C16H12Cl4N2O2 in C2/c by r2SCAN+rVV10 => magnitude of the N quadrupole coupling constant 1.66 MHz, frequency of the uppermost N NQR line 1.64 MHz
Li3FeIrO5 in P-1 by r2SCAN+U => minimum iron–oxygen bond distance d_min 1.94 Å, minimum iridium–oxygen bond distance d_min 2.00 Å, minimum lithium–oxygen bond distance d_min 2.00 Å
RbSm2CuSe4 in Cmcm by r2SCAN+rVV10 => formation energy from the elements -1.77 eV/atom
EuNbO4 in C2/c by DFT (r2SCAN) => average atomic basin volume of europium from Bader analysis 14.3 Å^3, average atomic basin volume of niobium from Bader analysis 9.7 Å^3, average atomic basin volume of oxygen from Bader analysis 13.2 Å^3
Au4Sn2Bi3 in C2/m by r2SCAN+rVV10 => minimum gold–tin bond distance d_min 2.78 Å, minimum gold–bismuth bond distance d_min 2.86 Å
CsRb2VCl6 in P21/m by r2SCAN+U+rVV10 => formation energy relative to the convex hull 58 meV atom⁻¹, crystal density 2.72 g/cm3
ordered NiPtSn0.5Si0.5 in P4mm by DFT (r2SCAN) => number of electrons in occupied 3d states per Ni atom 8.9, centroid of the occupied Ni 3d PDOS (E_F = 0) -2.40 eV, number of electrons in occupied 5d states per Pt atom 9.1, centroid of the occupied Pt 5d PDOS (E_F = 0) -4.12 eV, number of electrons in occupied 5s states per Sn atom 1.4, centroid of the occupied Sn 5s PDOS (E_F = 0) -9.02 eV
NiTa4S8 in P63/mmc by DFT (r2SCAN) => G 60.6 GPa, Young's modulus E 147 GPa, lateral contraction ratio ν 0.21, crystal density 7.47 g/cm3, inverse volume compressibility 78.4 GPa, universal elastic anisotropy index 0.75
TaV3Se8 in R-3m by r2SCAN+rVV10 => magnitude of the V quadrupole coupling constant 3.31 MHz, frequency of the uppermost V NQR line 0.696 MHz
AgGa7 in Fm-3m by DFT (r2SCAN) => unscreened Drude plasma energy 9.35 eV, lowest volume plasmon energy E_p 13.62 eV, plasmonic quality factor −ε_1/ε_2 at 633 nm 2.4, solar energy absorption of an opaque layer 9 %, daylight transmittance of a 10 nm film 9 %, mean imaginary dielectric constant ε₂ due to interband transitions at wavelengths of 800 to 2500 nm 91
ScRh3Si7 in R-3c by DFT (r2SCAN) => R at λ = 450 nm 50 %, R at λ = 550 nm 50 %, R at λ = 633 nm 49 %, R at λ = 650 nm 49 %
RbLiOsCl6 in P312 by r2SCAN+rVV10 => valence-band effective DOS at 300 K 2.7e+20 per cm³, spacing between the uppermost valence band and the next one of like spin 1.81 eV, E_VBM − E_VBM(opposite spin) 0.51 eV